Formula	Case	Theory	Remark	Result
the reaction H2* → 2 H* on Ru(0001) precovered with 3.9 C2H5 per nm²	1.02 nm² cell	harmonic transition-state theory on RPBE//rev-vdW-DF2	an adsorbed state may be short-lived	log10 of the forward rate coefficient in s⁻¹ at 200 °C 11.4; log10 of the forward rate coefficient in s⁻¹ at 300 °C 11.7; log10 of the forward rate coefficient in s⁻¹ at 400 °C 12.0
MoO2(CH3)Cl* + H* -> MoO2Cl* + CH4* on Mo (321)	-	harmonic transition-state theory on RPBE//rev-vdW-DF2	the saddle is only one stage's, and another may be higher; DFT didn't follow the whole path	log10 of the site-normalized forward rate constant in s⁻¹ at unit coverages, 200 °C 0.2; log10 of the site-normalized forward rate constant in s⁻¹ at unit coverages, 300 °C 2.5; log10 of the site-normalized forward rate constant in s⁻¹ at unit coverages, 400 °C 4.1; 300 °C reverse rate constant per site at unit coverages, log10(k/s⁻¹) 1.9
dissociation of adsorbed AlCl2I into adsorbed AlClI and Cl on the Al/Rh-terminated RhAl(110) surface	-	harmonic transition-state theory on optB88-vdW//rev-vdW-DF2	the same calculation in rev-vdW-DF2 missed its lab check on barriers; a pose with a barely broken bond is lower; the saddle has no imaginary mode on a rigid slab	log10 of the forward rate coefficient in s⁻¹ at 200 °C 11.9; log10 of the forward rate coefficient in s⁻¹ at 300 °C 12.0; log10 of the forward rate coefficient in s⁻¹ at 400 °C 12.1; 300 °C reverse rate constant per site at unit coverages, log10(k/s⁻¹) 12.6
elementary step cyclo[C(CH3)CH2CH2CH2CH]* → cyclo[C(CH3)CH2CH2CHCH]* + H* on the Ir(211) surface	-	harmonic transition-state theory on r²SCAN+rVV10//rev-vdW-DF2	the same calculation in rev-vdW-DF2 missed its lab check on barriers	log10 of the forward rate coefficient in s⁻¹ at 200 °C 11.2; log10 of the forward rate coefficient in s⁻¹ at 300 °C 11.6; log10 of the forward rate coefficient in s⁻¹ at 400 °C 11.8; 300 °C reverse rate constant per site at unit coverages, log10(k/s⁻¹) 4.2; log10 of the reaction probability per gas-surface collision at 300 °C 0.0
dissociation of adsorbed CHNC(CH3)NC into adsorbed CNC(CH3)NC and H on the Co/Si-terminated CoSi(100) surface	-	harmonic transition-state theory on optB88-vdW//rev-vdW-DF2	the same calculation in rev-vdW-DF2 missed its lab check on barriers	log10 of the forward rate coefficient in s⁻¹ at 200 °C 6.4; log10 of the forward rate coefficient in s⁻¹ at 300 °C 7.7; log10 of the forward rate coefficient in s⁻¹ at 400 °C 8.6; 300 °C reverse rate constant per site at unit coverages, log10(k/s⁻¹) 8.6
SiF3CH3(ads) → CH3(ads) + SiF3(ads) on mixed-terminated (Ni/Si) NiSi(111)	-	harmonic transition-state theory on rev-vdW-DF2	this method missed its lab check on barriers	log10 of the forward rate coefficient in s⁻¹ at 200 °C -4.8; log10 of the forward rate coefficient in s⁻¹ at 300 °C -2.0; log10 of the forward rate coefficient in s⁻¹ at 400 °C 0.1; 300 °C reverse rate constant per site at unit coverages, log10(k/s⁻¹) -9.9; log10 of the reaction probability per gas-surface collision at 300 °C -15.0
CHNH2(ads) → NH2(ads) + CH(ads) on mixed-terminated (N/Ti) TiN(100)	-	harmonic transition-state theory on optB88-vdW//rev-vdW-DF2	the same calculation in rev-vdW-DF2 missed its lab check on barriers	log10 of the forward rate coefficient in s⁻¹ at 200 °C 5.0; log10 of the forward rate coefficient in s⁻¹ at 300 °C 6.6; log10 of the forward rate coefficient in s⁻¹ at 400 °C 7.7; 300 °C reverse rate constant per site at unit coverages, log10(k/s⁻¹) 5.6
the reaction cyclo[CCH(O)CH2CH2CCHCH2CH2]* + O* → cyclo[CCH(O)CH2CH2CCHCH2CH]* + OH* on Rh(211)	-	harmonic transition-state theory on rev-vdW-DF2	this method missed its lab check on barriers	log10 of the site-normalized forward rate constant in s⁻¹ at unit coverages, 200 °C -2.7; log10 of the site-normalized forward rate constant in s⁻¹ at unit coverages, 300 °C 0.1; log10 of the site-normalized forward rate constant in s⁻¹ at unit coverages, 400 °C 2.1; 300 °C reverse rate constant per site at unit coverages, log10(k/s⁻¹) -5.9